Calculated properties

| compound | symmetry | method | volume [Å^3/atom] |
|---|---|---|---|
| PH4F | R3m | r2SCAN+D4 | 11.2 |